Simulation summary

NiThI6 (R3); r2SCAN+rVV10; theoretical density: 5.56 g/cc; energy relative to competing phases: 49 meV atom⁻¹; E_coh: 3.45 eV per atom